Simulation summary

DFT-r2SCAN predicts that LiTiNbPd in P4/nmm (spin-orbit: if heavy) has a logarithmic average phonon frequency ω_log in r2SCAN, including any spin-orbit correction of 16.2 meV, a clean-limit λL (r2SCAN, SOC-corrected where applicable) of 63 nm, a clean-limit coherence length (r2SCAN, with any SOC correction) of 167 nm, a spread of the SC gap Δ(k) over the FS (r2SCAN, incl. any SOC correction) of 94 %, an electron–phonon coupling constant times mean square phonon energy (r2SCAN, including any spin–orbit correction) of 225 meV² and a thermodynamic critical field Hc at 0 K of 24 mT. DFT-r2SCAN predicts that hexagonal LiMg6B2 in P-6m2, No. 187 (spin-orbit: if heavy) has a logarithmic average phonon frequency ω_log in r2SCAN, including any spin-orbit correction of 33.8 meV, a clean-limit λL (r2SCAN, SOC-corrected where applicable) of 46 nm, a clean-limit coherence length (r2SCAN, with any SOC correction) of 6800 nm, a spread of the SC gap Δ(k) over the FS (r2SCAN, incl. any SOC correction) of 645 % and an electron–phonon coupling constant times mean square phonon energy (r2SCAN, including any spin–orbit correction) of 725 meV². DFT-r2SCAN predicts that cubic MgAl3 in Pm-3m, No. 221 (spin-orbit: if heavy) has a logarithmic average phonon frequency ω_log in r2SCAN, including any spin-orbit correction of 25.1 meV, a clean-limit λL (r2SCAN, SOC-corrected where applicable) of 24 nm, a clean-limit coherence length (r2SCAN, with any SOC correction) of 3773 nm and an electron–phonon coupling constant times mean square phonon energy (r2SCAN, including any spin–orbit correction) of 301 meV². DFT-r2SCAN predicts that ZrTiN2 in R-3m (spin-orbit: if heavy) has a logarithmic average phonon frequency ω_log in r2SCAN, including any spin-orbit correction of 29.8 meV, a clean-limit London penetration depth of 36 nm, a clean-limit coherence length (r2SCAN, with any SOC correction) of 45 nm, a spread of the SC gap Δ(k) over the FS (r2SCAN, incl. any SOC correction) of 37 % and an electron–phonon coupling constant times mean square phonon energy (r2SCAN, including any spin–orbit correction) of 1174 meV².